DFT results

Task: estimate the HISS result for a neutral Sn antisite on the Pb site (site 1 of 2) in SnPb₃S₄ in R3̄m (calculated in a cell of 32 atoms).
Answer: computed widest gap near the Fermi level 0.591 eV and computed gap between filled and empty levels 0.591 eV

Q: What does r2SCAN+D3(BJ)-ATM give for a Rh atom occupying a Sr lattice site (4-fold site) in HfSrO₃ in Cmcm (1 out of 8) (remark: doubtful)?
A: The computed widest gap near the Fermi level is 1.727 eV.
As measured, undoped HfSrO3 (cubic perovskite, Pm-3m) has a band gap of 6.1 eV.

Task: estimate the DD-RSH-CAM result for an As atom occupying a N lattice site in WN₂ in Fd3̄m (1 out of 16).
Answer: computed widest gap near the Fermi level 0.444 eV and computed gap between filled and empty levels 0.444 eV

Task: estimate the HSE12s result for Rb substituting for Ba in Ba2OsHO6 in Cm (1 in 10) (remark: not the ground state; doubtful).
Answer: computed widest gap near the Fermi level 1.369 eV

Q: What does CAM-B3LYP give for Al₂Cu₂S₃Te in C2?
A: The computed widest gap near the Fermi level is 5.411 eV and the computed gap between filled and empty levels is 5.411 eV.

Task: estimate the LDA result for a Cl atom occupying a Te lattice site (next to 3 Be and 1 Zn) in Zn₂HgBe₃Te₆ in P3m1 (1 out of 18).
Answer: computed widest gap near the Fermi level 0.601 eV and computed gap between filled and empty levels 0.000 eV

Q: What does PBEsol give for a S atom occupying an O lattice site in cubic double perovskite TaAlSr₂O₆ (1 out of 24)?
A: The computed widest gap near the Fermi level is 3.031 eV and the computed gap between filled and empty levels is 3.031 eV.

Task: estimate the HSE06 result for Ga₃Fe in P4₂/mnm.
Answer: computed widest gap near the Fermi level 0.969 eV and computed gap between filled and empty levels 0.969 eV

Q: What does HSE06 give for a neutral Li interstitial defect in GaScY₆N₈ in P2/m (calculated in a cell of 32 atoms)?
A: The computed widest gap near the Fermi level is 1.043 eV and the computed gap between filled and empty levels is 0.000 eV.

Q: What does HSEsol give for a neutral vacancy on the Se sublattice (next to 1 In and 3 Mg) in InCuMg₂Se₄ in Cm (calculated in a cell of 32 atoms) (remark: doubtful)?
A: The computed widest gap near the Fermi level is 0.806 eV.

Q: What does HSE06 give for an As atom occupying a Se lattice site (site 2 of 2) in ordered CdS₀.₅Se₀.₅ in P1̄ (1 out of 9)?
A: The computed widest gap near the Fermi level is 0.274 eV and the computed gap between filled and empty levels is 0.000 eV.

Q: What does HISS give for an O atom occupying a F lattice site (site 2 of 3) in Y₂CsF₇ in Cmmm (1 out of 21) (remark: doubtful)?
A: The computed widest gap near the Fermi level is 5.235 eV.